First-principles data

Calculations on the NbPtSi(001) surface (Pnma) (11.0 Å thick film) with HSE12 yield a calculated band gap of 0.00 eV.